Calculated properties

- α-cristobalite SiO2(101) with 4.9 Si-H per nm², surface Si atom (bonded to 3 O, and to O of the adsorbate; 0.5 Å below the adsorbate-free surface's top heavy atom) beside reacted acetylacetone (enol) (turned into C5H9O2 (with H from the slab, on Si)), coverage 0.61 per nm²: PBEsol ΔSCF on r2SCAN+rVV10 geometries (remark: its lab check passed, but had no case like this; other products may be lower) Si 2p3/2 binding energy (referenced to the vacuum level of the adsorbate-free surface, calibrated to one measured line) 107.95 eV, Si 2p3/2 binding energy shift relative to the substrate peak -0.19 eV